{"compound": "α-Al2O3", "system": "Ga at the Al position adjacent to an Al vacancy (Ga_Al–V_Al), charge -2, spin 1/2, about C1 symmetry, nucleus: O with 3 Al at 1.86 to 2.00 Å, with the most spin", "method": "PBEsol on HSE06 geometries", "¹⁷O isotropic hyperfine coupling constant [MHz]": -24.7, "anisotropic part b of the ¹⁷O hyperfine interaction (A∥ = a_iso + 2b) [MHz]": -84.1, "CQ(¹⁷O) [MHz]": -7.61, "N↑ − N↓ in the atom's Voronoi cell [electrons]": 0.548}